Simulation summary

| formula | functional | remark | dTS(W-N), breaking bond [Å] | transition-state net Bader charge of the adsorbate [e] |
|---|---|---|---|---|
| reaction W((CH3)3CN)2(N(CH3)2)2* → W((CH3)3CN)2(N(CH3)2)* + N(CH3)2* on Si-terminated tetragonal WSi2(112) | rev-vdW-DF2 | the saddle has no imaginary mode on a rigid slab; the surface itself rearranges; the barrier may be too low, as DFT didn't follow the whole path | 3.56 | -1.05 |